DFT results

compound; space group; method; net moment [μB/atom]
EuAsO₄; Cmcm, no. 63; r2SCAN; 1.00
K₃AlH₆; Fm-3m, no. 225; HSE06; 0.00
SrHgSi; P6₃/mmc, no. 194; r2SCAN+rVV10; 0.00
K2S2O7; Cm; r2SCAN; 0.00
SrP₂N₄; Imm2, no. 44; r2SCAN; 0.00
TiNi₃Si₂; P6/mmm, no. 191; r2SCAN; 0.31
Ti₂Cr₃Si; P6₃/mmc, no. 194; r2SCAN; 0.00
Nb₂Pd₂In; P4/mbm, no. 127; r2SCAN; 0.00
cubic perovskite KMgH₃; -; HSE06; 0.00
Cs2AgSbBr6 double perovskite; Fm-3m; r2SCAN; 0.00
SrGeO₃; P2₁2₁2₁, no. 19; r2SCAN; 0.00
Eu₂Pd₅AuH; Pmmm, no. 47; r2SCAN; 1.49
CuTe; P2₁/c, no. 14; r2SCAN+rVV10; 0.00
Sc₂MoCo₃Sb₃; P3m1, no. 156; PBE; 0.00
EuPb; P4/mmm, no. 123; PBE; 0.00
Ge₂SiO₆; C2, no. 5; r2SCAN; 0.00